We ran HISS on V_O with 2 added F near the a-Al2O3/a-InGaZnO4 interface (6.6 Å into the amorphous InGaZnO4 from interface 2) (remark: one site in one model; shallow levels aren't counted) and found that its q for E_VBM ≤ EF ≤ E_CBM in a-InGaZnO4 is 0.00 e.
We ran HISS on near-interfacial V_O in model 2 of an amorphous SiO2/InGaZnO4 bilayer, both layers amorphous (0.5 Å into the amorphous InGaZnO4 from interface 2, at a site bonded to 2 In + 1 Si) (remark: one site in one model; shallow levels aren't counted; the defect moves or rebonds away from this site; a lower structure may be missing) and found that its q for E_VBM ≤ EF ≤ E_CBM in a-InGaZnO4 is 2 e.
When interstitial H near the a-HfO2/a-InGaZnO4 interface (1.0 Å into the amorphous InGaZnO4 from interface 2, bonded to 1 O at charge +1, bonded to 1 Hf + 1 In at charge -1) is calculated with DFT-HSE06 (remark: one site in one model; shallow levels aren't counted), the q for E_VBM ≤ EF ≤ E_CBM in a-InGaZnO4 is 1 e.